{"formula": "LiPdGa2", "sg": "No. 225", "case": "Co at the Pd position (Co_Pd), site fraction 1/8", "xc": "SevenNet-l3i5 (machine-learned potential)", "substitution energy [eV]": 0.91}